MACE-MPA-0 (machine-learned potential) run on Co5Pd (P-3m1) finished: formation enthalpy = 0.08 eV per atom
r2SCAN run on Cd4ZnSeTe4 (I-4m2) finished: formation enthalpy = -0.59 eV per atom
LDA run on SrZn2PbTe4 (P2/m) (remark: doubtful: it includes the strain energy of another functional's geometry) finished: formation enthalpy = -0.52 eV per atom
PET-MAD-S 1.6 (machine-learned potential) run on ZnGeF6 (P-31c) finished: formation enthalpy = -2.66 eV per atom
vdW-DF-cx run on Mg5Y (P4/mmm) (remark: doubtful: it includes the strain energy of another functional's geometry) finished: formation enthalpy = -0.03 eV per atom
RPA@r2SCAN run on MgAu2In (Fm-3m) finished: formation enthalpy = -0.38 eV per atom
RPA@PBEsol run on ScFeC2 (Amm2) (remark: doubtful: it includes the strain energy of another functional's geometry) finished: formation enthalpy = -0.28 eV per atom
PET-OMAD-S (machine-learned potential) run on Mo2ZrTiSi4 (Pm) finished: formation enthalpy = -0.63 eV per atom
LAK run on Mg2PbSe2Te (Cmc21) (remark: doubtful: it includes the strain energy of another functional's geometry) finished: formation enthalpy = -1.02 eV per atom
PBEsol run on CsRbNiH4 (I-4m2) finished: formation enthalpy = -0.20 eV per atom
PET-OMAD-S (machine-learned potential) run on LaAu4Al3 (P4/mmm) finished: formation enthalpy = -0.55 eV per atom
PET-MAD-S 1.6 (machine-learned potential) run on Cu2CdHfSe2Te2 (Fmm2) finished: formation enthalpy = -0.56 eV per atom
HSE06 run on Ta4Ru2NiAl9 (P4mm) finished: formation enthalpy = -0.30 eV per atom
PBEsol run on ScAgTiSe4 (Imma) finished: formation enthalpy = -1.08 eV per atom
BEEF-vdW run on NbRh3 (P63/mmc) finished: formation enthalpy = -0.52 eV per atom
PBEsol run on Pd5Ni2Si2Ge2 (P3m1) finished: formation enthalpy = -0.42 eV per atom
PET-MAD-S 1.6 (machine-learned potential) run on ordered AlP0.6As0.4 (C2) finished: formation enthalpy = -0.68 eV per atom
LDA run on AgAuAl2S4 (P2221) (remark: doubtful: it includes the strain energy of another functional's geometry) finished: formation enthalpy = -0.82 eV per atom
rMS-RPBEl run on Ba5BiSbO2 (Cm) (remark: doubtful: it includes the strain energy of another functional's geometry) finished: formation enthalpy = -1.63 eV per atom
r2SCAN run on Ba2CdPBi (Cmc21) (remark: doubtful: this method may have relaxed the cell to another structure than the given one) finished: formation enthalpy = -0.99 eV per atom
PBEsol run on MoIrCuAl5 (P3m1) finished: formation enthalpy = -0.32 eV per atom
PBEsol run on La2TbAg (Imm2) (remark: not the ground state) finished: formation enthalpy = -0.09 eV per atom
MACE-MPA-0 (machine-learned potential) run on SnZrGe2O8 (P-42m) finished: formation enthalpy = -1.98 eV per atom
r2SCAN+rVV10 run on Ni2CoAl3 (P3m1) finished: formation enthalpy = -0.18 eV per atom